First-principles data

Task: estimate the r2SCAN+rVV10 result for F-substituted β-Si₃N₄(0001) (6.0 F/nm² and 6.0 NH/nm² before substitution, 0.7 N/nm² removed, 3 F added per N removed) (surface area of 1.50 nm² per cell) (remark: a rebuilt layer, which a real surface needn't reach).
Answer: N_broken (back bonds, per cell) 1

Task: estimate the r2SCAN+rVV10//rev-vdW-DF2 result for an adlayer of dmbd on Ru(10-15) (1.35 nm² cell, dmbd: 2,3-dimethylbutadiene) (remark: not checked against measurements; a forced packing, past saturation).
Answer: mean adsorption energy (per adsorbate, negative for favorable adsorption) at a surface density of 3.7 nm⁻² -1.71 eV

Task: estimate the DD-PBE0 on HSE06 geometries result for La incorporated on the Hf sublattice (La_Hf) in monoclinic HfO₂ (space group P2₁/c) (charge +2, spin 3/2, about C1 symmetry, nucleus: O with 1 O at 2.09 Å and 4 Hf at 2.20 to 2.45 Å, 7.0 Å from the atom with the most spin) (remark: a lower, rearranged state exists).
Answer: isotropic part of the ¹⁷O hyperfine tensor -23.9 MHz, ¹⁷O anisotropic HFCC A_aniso (A∥ = A_iso + 2A_aniso) -24.4 MHz, CQ(¹⁷O) -7.18 MHz and N↑ − N↓ in the atom's Voronoi cell 0.451 electrons

Task: estimate the DD-RSH-CAM result for a N interstitial defect (Nᵢ) in HfZrO₄ (space group P2₁) (alloy with ordered site occupancies) (remark: a lower state may be missing; this method missed its lab check).
Answer: ε(+3/+1) − Ev 2.27 eV, Ec − ε(+3/+1) 4.47 eV, ε(+1/0) − Ev 2.85 eV, Ec − ε(+1/0) 3.89 eV, ε(0/-1) − Ev 3.66 eV and Ec − ε(0/-1) 3.08 eV

Q: What does r2SCAN meta-GGA give for a Ga atom (bonded to 4 O; 3.50 Å from the defect) at interstitial H (charge -1; as H on metal; nearest metals Zn at 1.6 Å, Ga at 1.8 Å, Zn at 2.8 Å, Zn at 2.9 Å and Ga at 2.9 Å) in amorphous In-Ga-Zn-O (In:Ga:Zn = 1:3:2) (remark: not checked against measurements; a learned potential made the glass; usually not the lowest form at this charge; without the cell's charged background, about 0.2 eV higher per unit of positive charge; with the core hole its sign may differ)?
A: The Ga 1s BE shift (initial state only) vs. mean Ga BE of the defect-free film is 0.11 eV and the initial-state Ga 1s core-level binding energy shift relative to the same atom in the defect-free structure is -0.10 eV.

Q: What does a collision-limit estimate on ωB97M-V//PBE0-D3(BJ) give for the gas-phase reaction Be(OMe)2 → Be(OMe) + OMe (remark: not checked against measurements)?
A: The upper limit of log10 k∞ (k∞ in s⁻¹) at 200 °C is -39.5, the upper limit of log10 k∞ (k∞ in s⁻¹) at 300 °C is -29.6 and the upper limit of log10 k∞ (k∞ in s⁻¹) at 400 °C is -22.6.

Q: What does r2SCAN meta-GGA give for an O atom (bonded to 3 Ga; 3.02 Å from the defect) at an O vacancy holding one H (charge +1; as H on metal; the missing O was bonded to 2 In and 1 Ga; nearest metals Ga at 1.5 Å, In at 2.2 Å, In at 2.7 Å, Ga at 3.5 Å and Ga at 3.6 Å) in amorphous InGaZnO4 (cooled at 270 K/ps) (remark: such values missed their lab check; a learned potential made the glass)?
A: The ¹⁷O C_Q is 6.98 MHz and the electric-field-gradient (EFG) asymmetry η is 0.31.

Q: What does RPBE give for the hcp Ru(0001) / 7.3 N atoms per nm² / CsCl-type NiAl(110) junction (listed from the bottom up, matched at 13:7 surface cells, strained by up to 1.1%, close-packed rows parallel) (remark: the same calculation in r2SCAN missed its lab check; an idealized interface; the parted faces rebuild; a lower structure may exist)?
A: The separation energy per unit area at the weakest plane is 2.00 J m-2.